First-principles data

* reaction As(CF3)(g) + e⁻ → As⁺(g) + CF3⁻(g) + e⁻: ωB97M-V//ωB97X-D3(BJ) (remark: not checked against measurements; an atom's spin-orbit lowering may be too small) thermodynamic threshold (T = 0 K) 10.19 eV
* ionizing collision of an electron with a free RuH(PF3) molecule producing Ru(PF3) + H⁺ + 2e: PBE0-D3(BJ)//ωB97X-D3(BJ) (remark: not checked against measurements) thermodynamic threshold (T = 0 K) 16.37 eV
* gas-phase ion-pair formation e⁻ + SeH(SiMe3) → SeH⁻ + SiMe3⁺ + e⁻: r2SCAN-D4//ωB97X-D3(BJ) (remark: not checked against measurements) thermodynamic threshold (T = 0 K) 7.59 eV
* gas-phase dissociative ionization e⁻ + NEt → C2H5 + N⁺ + 2 e⁻, parent molecule: ethylnitrene: ωB97M-V//ωB97X-D3(BJ) (remark: not checked against measurements) thermodynamic threshold (T = 0 K) 17.71 eV
* the gas-phase dissociative electron attachment e⁻ + SnF2Cl2 → SnF2Cl⁻ + Cl: PBE0-D3(BJ)//ωB97X-D3(BJ) (remark: not checked against measurements) thermodynamic threshold (T = 0 K) -0.52 eV
* dissociative electron attachment to gas-phase FSO3H yielding F⁻ and SO2(OH), parent molecule: fluorosulfonic acid: r2SCAN-D4//ωB97X-D3(BJ) (remark: not checked against measurements) thermodynamic threshold (T = 0 K) 1.12 eV
* gas-phase dissociative electron attachment e⁻ + BMe2(OEt) → BMe2⁻ + OEt: PBE0-D3(BJ)//ωB97X-D3(BJ) (remark: not checked against measurements; a structure keeps a stray imaginary mode) thermodynamic threshold (T = 0 K) 5.67 eV
* gas-phase dissociative electron attachment e⁻ + Zn(allyl)2 → Zn(allyl) + allyl⁻: r2SCAN-D4//ωB97X-D3(BJ) (remark: not checked against measurements) thermodynamic threshold (T = 0 K) 1.72 eV
* the gas-phase dissociative ionization e⁻ + Pt(CO)2(SMe2) → Pt(CO)(SMe2) + CO⁺ + 2 e⁻: r2SCAN-D4//ωB97X-D3(BJ) (remark: not checked against measurements) thermodynamic threshold (T = 0 K) 15.00 eV
* gas-phase dissociative electron attachment e⁻ + Ge(vinyl)4 → Ge(vinyl)3 + C2H3⁻: PBE0-D3(BJ)//ωB97X-D3(BJ) (remark: not checked against measurements) thermodynamic threshold (T = 0 K) 2.97 eV
* gas-phase dissociative electron attachment e⁻ + MeCH=NH → HCNH⁻ + CH3, parent molecule: ethanimine: PBE0-D3(BJ)//ωB97X-D3(BJ) (remark: not checked against measurements) thermodynamic threshold (T = 0 K) 3.53 eV
* ionizing collision of an electron with a free ZrF(OH)2 molecule producing Zr(OH)2 + F⁺ + 2e: r2SCAN-D4//ωB97X-D3(BJ) (remark: not checked against measurements; a ground state's spin is unsure) thermodynamic threshold (T = 0 K) 24.47 eV
* gas-phase ion-pair formation e⁻ + AlBr3(NCMe) → AlBr3⁻ + MeCN⁺ + e⁻, NCMe: acetonitrile: PBE0-D3(BJ)//ωB97X-D3(BJ) (remark: not checked against measurements) thermodynamic threshold (T = 0 K) 11.37 eV
* the gas-phase dissociative electron attachment e⁻ + Ir(C4H6) → Ir⁻ + 1,3-C4H6, ligand: butadiene: ωB97M-V//ωB97X-D3(BJ) (remark: not checked against measurements) thermodynamic threshold (T = 0 K) 0.61 eV
* dissociative electron attachment to gas-phase GaCl2(NSi2H6) yielding Cl⁻ and GaCl(NSi2H6): CCSD(T)//ωB97X-D3(BJ) (remark: not checked against measurements) thermodynamic threshold (T = 0 K) 0.78 eV
* reaction Mo(NH2)(g) + e⁻ → Mo(g) + NH2⁺(g) + 2e⁻: ωB97M-V//ωB97X-D3(BJ) (remark: not checked against measurements; a structure keeps a stray imaginary mode) thermodynamic threshold (T = 0 K) 13.86 eV
* gas-phase ion-pair formation e⁻ + tBuNHNH2 → CH3C(CH2)(CH3)NHNH2⁺ (rearranged) + H⁻ + e⁻, parent molecule: tert-butylhydrazine: r2SCAN-D4//ωB97X-D3(BJ) (remark: not checked against measurements) thermodynamic threshold (T = 0 K) 8.18 eV
* the gas-phase dissociative ionization e⁻ + TiH2F2 → TiHF2⁺ + H + 2 e⁻: CCSD(T)//ωB97X-D3(BJ) (remark: not checked against measurements) thermodynamic threshold (T = 0 K) 11.40 eV
* gas-phase dissociative ionization e⁻ + HfBr(NMe2) → Hf(NMe2) + Br⁺ + 2 e⁻: PBE0-D3(BJ)//ωB97X-D3(BJ) (remark: not checked against measurements; includes a large, rough spin-orbit shift; the spin-orbit correction may lower a closed shell slightly too much) thermodynamic threshold (T = 0 K) 16.30 eV
* gas-phase dissociative ionization e⁻ + TaCl5(thf) → TaCl4(thf)⁺ + Cl + 2 e⁻, thf: tetrahydrofuran: PBE0-D3(BJ)//ωB97X-D3(BJ) (remark: not checked against measurements) thermodynamic threshold (T = 0 K) 10.09 eV
* gas-phase dissociative electron attachment e⁻ + ZrMe(OMe) → ZrMe⁻ + OCH3: ωB97M-V//ωB97X-D3(BJ) (remark: not checked against measurements; a ground state's spin is unsure) thermodynamic threshold (T = 0 K) 4.25 eV
* dissociative ionization of gas-phase SnF2Br2 by electron impact to give SnF2Br⁺ + Br + 2e⁻: CCSD(T)//ωB97X-D3(BJ) (remark: not checked against measurements) thermodynamic threshold (T = 0 K) 12.31 eV
* electron-impact polar dissociation of VBr gas to Br⁻ + V⁺: CCSD(T)//ωB97X-D3(BJ) (remark: not checked against measurements) thermodynamic threshold (T = 0 K) 7.15 eV
* ionizing collision of an electron with a free ZrHCl molecule producing ZrH + Cl⁺ + 2e: r2SCAN-D4//ωB97X-D3(BJ) (remark: not checked against measurements; a ground state's spin is unsure) thermodynamic threshold (T = 0 K) 18.19 eV